Calculations on BaSrTiPbO6 (Pmm2) with PBE+rVV10L yield an electron band mass of 0.52 m_e.
With HSE06@PBE, we obtain for Al5BN6 (No. 146) a computed direct gap E_g,dir of 5.873 eV.